According to non-spin-polarized r²SCAN+rVV10//rev-vdW-DF2, the reaction H2* + Br* → HBr* + H* on Mo5Si3(110) (remark: the same calculation in rev-vdW-DF2 missed its lab check; these minima needn't be the lowest) has a forward E<sub>b</sub> with the local minimum just ahead of the TS on the path as initial state of 0.808 eV and an E<sub>a</sub>,rev from the local minimum directly following the TS of 0.468 eV.